We ran PBEsol on Cd_{In} in Mg6In2Ga (space group P-62m) (1 in 6) (remark: doubtful) and found that its electronic DOS in a window of about ±0.4 eV centered on the Fermi energy is 0.322 states/eV per atom.

We ran r2SCAN on Vac_{N}^{×} (site 5 of 5) in Nb5WCN5 (space group Cm) (36-atom cell) and found that its electronic DOS in a window of about ±0.4 eV centered on the Fermi energy is 0.255 states/eV per atom.

We ran LDA on Zr2Ta2MoC5 (space group Cm) and found that its electronic DOS in a window of about ±0.4 eV centered on the Fermi energy is 0.314 states/eV per atom.

We ran PBEsol on Y4Ir4Ga (space group C2/m) and found that its electronic DOS in a window of about ±0.4 eV centered on the Fermi energy is 0.581 states/eV per atom.

We ran BEEF-vdW on AgSn2Sb (space group R-3m) and found that its electronic DOS in a window of about ±0.4 eV centered on the Fermi energy is 0.457 states/eV per atom.

We ran r²SCAN+rVV10 on Te_{I} in Na2TcI6 (space group R-3) (1 in 24) and found that its electronic DOS in a window of about ±0.4 eV centered on the Fermi energy is 0.729 states/eV per atom.

When Si_{Cu}^{×} (site 4 of 4) in Cu6InSi (space group Pmm2) (32-atom cell) is calculated with HISS, the electronic DOS in a window of about ±0.4 eV centered on the Fermi energy is 0.196 states/eV per atom.

When Bi_{Ru} in RuO2 (space group Pa-3) (1 in 8) is calculated with MS2, the electronic DOS in a window of about ±0.4 eV centered on the Fermi energy is 0.536 states/eV per atom.

We ran r²SCAN+SOC on Rh6Zn5B (space group Immm) and found that its electronic DOS in a window of about ±0.4 eV centered on the Fermi energy is 0.618 states/eV per atom.

When Vac_{Pd}^{×} in PdRh2Se4 (space group I41/amd) (28-atom cell) is calculated with SCAN, the electronic DOS in a window of about ±0.4 eV centered on the Fermi energy is 0.526 states/eV per atom.

When IrAl3 (space group P63/mmc) is calculated with rev-vdW-DF2, the electronic DOS in a window of about ±0.4 eV centered on the Fermi energy is 0.220 states/eV per atom.

When monoclinic WP2 is calculated with r2SCAN, the electronic DOS in a window of about ±0.4 eV centered on the Fermi energy is 0.299 states/eV per atom.